When Cs$_{6}$OTeS [P3m1] is calculated with HSE06 (remark: doubtful: it includes the strain energy of another functional's geometry), the energy of mixing from Cs6OTe2 and Cs6OS2 in the P-3m1 structure is 12.26 meV/atom.